When Li2MoS4 (Fd-3m) is calculated with PBEsol, the lowest ω_opt(Γ) (< 0 if imaginary) is 77.30 cm-1 and the refractive index difference ne − no is 0.000.
When C2N2Te4 (P21/c) is calculated with PET-MAD-S 1.6+D3(BJ) (machine-learned potential), the lowest ω_opt(Γ) (< 0 if imaginary) is 15.17 cm-1.
We ran PET-OMAD-S+D3(BJ) (machine-learned potential) on Li2Se2SiTe2Zn (C2) and found that its lowest ω_opt(Γ) (< 0 if imaginary) is 55.71 cm-1.
We ran SevenNet-0 (machine-learned potential) on Ga2Mn2Y (P4/nmm) and found that its lowest ω_opt(Γ) (< 0 if imaginary) is 47.02 cm-1.
We ran PET-OMat-S+D3(BJ) (machine-learned potential) on Al2Cu2SSe3 (P1) and found that its lowest ω_opt(Γ) (< 0 if imaginary) is 46.41 cm-1.
We ran MACE-MPA-0 (machine-learned potential) on cubic perovskite cesium trichlorostannate and found that its lowest ω_opt(Γ) (< 0 if imaginary) is -58.36 cm-1.
When InMnTi2 (P4/mmm) is calculated with MACE-MPA-0 (machine-learned potential) (remark: doubtful: it relaxed to a cell whose proportions differ from the given one's by over 8%), the lowest ω_opt(Γ) (< 0 if imaginary) is 73.59 cm-1.
We ran EAM (force field) on Co4PdPt3 (P-6m2) and found that its lowest ω_opt(Γ) (< 0 if imaginary) is 84.23 cm-1.
We ran PET-OMat-S (machine-learned potential) on IrNiSi (P4/nmm) and found that its lowest ω_opt(Γ) (< 0 if imaginary) is 95.11 cm-1.
When Cd5HgS5Se (Cm) is calculated with PET-OMat-S+D3(BJ) (machine-learned potential), the lowest ω_opt(Γ) (< 0 if imaginary) is 24.95 cm-1.
When Cu2HfRh4Si (P4/mmm) is calculated with PBEsol, the lowest ω_opt(Γ) (< 0 if imaginary) is 109.7 cm-1.
We ran SevenNet-0 (machine-learned potential) on NiGeO3 (R-3) and found that its lowest ω_opt(Γ) (< 0 if imaginary) is 146.6 cm-1.
When CInSc2Y (P4/mmm) is calculated with SevenNet-0 (machine-learned potential), the lowest ω_opt(Γ) (< 0 if imaginary) is 70.28 cm-1.
When Ac2NOCl (P3m1) is calculated with SevenNet-l3i5 (machine-learned potential), the lowest ω_opt(Γ) (< 0 if imaginary) is 66.88 cm-1.
When SnCd2ZnSe4 (P1) is calculated with PET-OMAD-S+D3(BJ) (machine-learned potential), the lowest ω_opt(Γ) (< 0 if imaginary) is 25.14 cm-1.
We ran MACE-MPA-0 (machine-learned potential) on La4PSTe2 (P2/m) and found that its lowest ω_opt(Γ) (< 0 if imaginary) is 62.48 cm-1.